formula; space group; system; theory; remark; CBM effective mass [m₀]
B5P3As2; R3m, rhombohedral; +3% equibiaxial strain in (0001); r²SCAN; -; 0.34
Na2Be3S4; P-6m2; -; PBE+D3; -; 0.57
W4SSe6Te; Cm, monoclinic; -2.25% equibiaxial strain in (100); optB88-vdW; doubtful; 0.46
Mn3SSe2; C2/m, monoclinic; -; LAK; -; 1.18